Simulation summary

| Crystal | Symmetry | Case | Functional | Formation energy E<sub>f</sub> [eV] |
|---|---|---|---|---|
| TaNbO<sub>5</sub> | Pmc2<sub>1</sub> | neutral oxygen vacancy defect (next to 1 Nb and 1 Ta), 28-atom supercell, referenced to the pure elements | DFT (PBE) | 5.6 |
| ordered HfS0.5Se0.5Te | Cm | neutral Se vacancy (VSe) (site 1 of 2), 24-atom cell, from the pure elements | PBE+D3(BJ) | 4.0 |
| LiMnAs | P4/nmm | neutral lithium-on-arsenic antisite, 24-atom supercell, referenced to the pure elements | DFT (PBEsol) | 4.0 |
| Pb<sub>6</sub>SiO<sub>8</sub> | P6<sub>3</sub>mc | neutral copper in an interstitial position, 30-atom supercell, referenced to the pure elements | PET-MAD-S 1.6 (machine-learned potential) | 1.4 |